- ordered Zn$_{0.5}$Cd$_{0.5}$SiAs$_{2}$ (No. 5): r²SCAN calculated bandgap energy 1.30 eV
- HgZn$_{2}$S$_{2}$Se (No. 156), silver replacing mercury, 1 in 4: HSE (remark: doubtful: it includes the strain energy of another functional's geometry) substitution energy 1.07 eV
- AgBiW2O8 (I-4), neutral H interstitial, 24-atom cell: r²SCAN max. displacement of host atoms 0.479 angstrom
- YPdBi$_{2}$ (100) (No. 129), 6.9 Å film: GGA-PBEsol (remark: doubtful) DOS near E$_{F}$ (about ±0.2 eV) 0.703 states/eV per atom
- InAl$_{2}$P$_{2}$Sb (010) (No. 44), 12.4 Å film: r²SCAN+D3(BJ)-ATM valence band maximum below the vacuum level 4.60 eV
- K$_{2}$Hg$_{2}$SO$_{3}$Cl$_{4}$ (No. 11): SevenNet-0 (machine-learned potential) ΔE$_{f}$ -1.31 eV atom⁻¹
- BaTiV$_{2}$O$_{8}$ (No. 12), neutral barium monovacancy, 48-atom cell, from the pure elements: r²SCAN ΔE$_{f}$ 11.82 eV
- FeCr2Se4 (C2/m), (010) surface, 7.2 Å film: HSE12 (remark: doubtful) calculated bandgap energy 0.60 eV
- digallium pentatelluride (Ga$_{2}$Te$_{5}$) (No. 87), nickel replacing gallium, 1 in 8: r²SCAN+rVV10 net spin magnetisation per cell 3 μB, highest spin moment of any atom 1.293 μB
- CsYZnTe$_{3}$ (No. 63), hafnium replacing yttrium, 1 in 6: r²SCAN+D3(BJ) net spin magnetisation per cell 1 μB, highest spin moment of any atom 0.504 μB
- LaPd$_{4}$Ag$_{2}$ (No. 139), neutral lanthanum monovacancy, 28-atom cell: SOGGA (remark: doubtful: the average over energy may be far from the value at the Fermi level itself, and can even change the other way) DOS near E$_{F}$ (about ±0.4 eV) 0.572 states/eV per atom
- Cs$_{4}$AuBr$_{3}$ (No. 65), neutral native cesium interstitial, 32-atom cell: HSE calculated largest energy gap near the Fermi level 3.352 eV, calculated electronic gap between occupied and empty levels 0.252 eV, net spin magnetisation per cell 1 μB, highest spin moment of any atom 0.050 μB